Within DFT (PBEsol), monoclinic ordered Ta0.25Nb0.75NO in Cm (remark: doubtful) is found to have a me* of 0.88 mₑ.